With PBE+U, we obtain for CrF₆LiNa₂ (Fm3̄m) a formation energy of -3.07 eV per atom. With PBE, we obtain for La3Ni8B4C2 (Fmmm) a formation energy of -0.16 eV per atom. Calculations on BiCs₂Mg₂Sb (P4mm) with PBE+D3(BJ) yield a formation energy of -0.63 eV per atom. With PBE+D3(BJ), we obtain for S₂SnTaTe₂ (P6̄m2) a formation energy of -0.56 eV per atom.